First-principles data

We ran r²SCAN+rVV10 on monoclinic strontium hafnium sulfide (SrHf$_{3}$S$_{6}$) in C2/m, No. 12 and found that its ω$_{p}$ (E ∥ a) is 4.27 eV, its Drude plasma frequency for E ∥ b is 4.37 eV, its plasma energy along the c direction is 1.59 eV and its ω$_{p}$ (maximum over directions) is 4.37 eV.
We ran r²SCAN+rVV10 on Sr2TiTaO6 in Fm-3m and found that its ω$_{p}$ (E ∥ a) is 3.58 eV, its Drude plasma frequency for E ∥ b is 3.58 eV, its plasma energy along the c direction is 3.58 eV and its ω$_{p}$ (maximum over directions) is 3.58 eV.
When Ag3Au2Sb in P-62m is calculated with r²SCAN+rVV10, the ω$_{p}$ (E ∥ a) is 6.26 eV, the Drude plasma frequency for E ∥ b is 6.26 eV, the plasma energy along the c direction is 6.90 eV and the ω$_{p}$ (maximum over directions) is 6.90 eV.
When hexagonal ScTe (scandium monotelluride) in P6$_{3}$/mmc, No. 194 is calculated with r²SCAN+rVV10, the ω$_{p}$ (E ∥ a) is 2.56 eV, the Drude plasma frequency for E ∥ b is 2.56 eV, the plasma energy along the c direction is 1.77 eV and the ω$_{p}$ (maximum over directions) is 2.56 eV.
We ran r²SCAN+rVV10 on orthorhombic intermetallic CuZn$_{2}$Ga in Pmm2, No. 25 and found that its ω$_{p}$ (E ∥ a) is 7.48 eV, its Drude plasma frequency for E ∥ b is 9.22 eV, its plasma energy along the c direction is 6.94 eV and its ω$_{p}$ (maximum over directions) is 9.22 eV.
We ran r²SCAN+rVV10 on tetragonal intermetallic ThBi$_{2}$ in P4/nmm, No. 129 and found that its ω$_{p}$ (E ∥ a) is 4.92 eV, its Drude plasma frequency for E ∥ b is 4.92 eV, its plasma energy along the c direction is 3.00 eV and its ω$_{p}$ (maximum over directions) is 4.92 eV.
We ran r²SCAN+rVV10 on TiNiSb in F-43m and found that its ω$_{p}$ (E ∥ a) is 2.41 eV, its Drude plasma frequency for E ∥ b is 2.41 eV, its plasma energy along the c direction is 2.41 eV and its ω$_{p}$ (maximum over directions) is 2.41 eV.
We ran r²SCAN+rVV10 on trigonal SbSe$_{2}$ in P$\bar{3}$m1, No. 164 and found that its ω$_{p}$ (E ∥ a) is 4.12 eV, its Drude plasma frequency for E ∥ b is 4.12 eV, its plasma energy along the c direction is 2.95 eV and its ω$_{p}$ (maximum over directions) is 4.12 eV.
When orthorhombic intermetallic Ag$_{3}$CdIn$_{4}$ in Amm2, No. 38 is calculated with r²SCAN+rVV10, the ω$_{p}$ (E ∥ a) is 7.33 eV, the Drude plasma frequency for E ∥ b is 7.50 eV, the plasma energy along the c direction is 5.79 eV and the ω$_{p}$ (maximum over directions) is 7.50 eV.
We ran r²SCAN+rVV10 on cubic HfF$_{3}$ (hafnium trifluoride) in Pm$\bar{3}$m, No. 221 and found that its ω$_{p}$ (E ∥ a) is 3.38 eV, its Drude plasma frequency for E ∥ b is 3.38 eV, its plasma energy along the c direction is 3.38 eV and its ω$_{p}$ (maximum over directions) is 3.38 eV.
When Al5Si3 in Imma is calculated with r2SCAN, the ω$_{p}$ (E ∥ a) is 6.76 eV, the Drude plasma frequency for E ∥ b is 7.41 eV and the plasma energy along the c direction is 0.46 eV.